| formula | symmetry | theory | ΔEf [eV atom⁻¹] |
|---|---|---|---|
| Fe3NiAs4 | No. 26 | DFT (r2SCAN) | -0.13 |